Zr6AuBi2 [P-62m]
functional: r2SCAN meta-GGA
bulk elastic modulus: 114 GPa

MnCo3B4 [Pm]
functional: r2SCAN meta-GGA
bulk elastic modulus: 269 GPa

Ag3GeTe4 [I-42m]
functional: r2SCAN+rVV10
bulk elastic modulus: 49 GPa

NpCu4Al8 [I4/mmm]
functional: r2SCAN meta-GGA
bulk elastic modulus: 115 GPa

ZrNiH [Cmcm]
functional: r2SCAN meta-GGA
bulk elastic modulus: 150 GPa

K3Ge(OH)S3·H2O [P-1]
functional: r2SCAN meta-GGA
bulk elastic modulus: 19 GPa

Rb2Cu2Si8O19 [P2_1/m]
functional: r2SCAN meta-GGA
bulk elastic modulus: 34 GPa

LaRh2Ga2 [I4/mmm]
functional: r2SCAN meta-GGA
bulk elastic modulus: 109 GPa

Ba2SrSn2Sb4 [C2/m]
functional: r2SCAN+rVV10
bulk elastic modulus: 30 GPa

CeCoAl [C2/m]
functional: r2SCAN meta-GGA
bulk elastic modulus: 88 GPa

YAg2SnS4 [P2/m]
functional: r2SCAN meta-GGA
bulk elastic modulus: 72 GPa

La2Mg16Sn [R3m]
functional: r2SCAN meta-GGA
bulk elastic modulus: 41 GPa

GaSe2 [P-1]
functional: r2SCAN+rVV10
bulk elastic modulus: 22 GPa

C4H12F6N10Si [P-1]
functional: r2SCAN+rVV10
bulk elastic modulus: 30 GPa

Zr5Se4 [I4/m]
functional: r2SCAN meta-GGA
bulk elastic modulus: 84 GPa

Sc6Ga2ON [Fm-3m]
functional: r2SCAN meta-GGA
bulk elastic modulus: 115 GPa